Within EAM (force field), Ta8Al (I4/mmm) (-0.5% biaxial strain in the (001) plane) (remark: without LO-TO splitting) is found to have a highest zone-center phonon frequency of 244 cm-1.
LaIrAu (P$\bar{6}$m2) was studied in PET-OMat-S (machine-learned potential) (remark: without LO-TO splitting), where its highest zone-center phonon frequency equals 166 cm-1.
Within HSE06, RbO2Cl (C2/c) (remark: without LO-TO splitting) is found to have a highest zone-center phonon frequency of 901 cm-1.
Within SevenNet-l3i5 (machine-learned potential), KAgO (P4/nmm) (remark: without LO-TO splitting) is found to have a highest zone-center phonon frequency of 305 cm-1.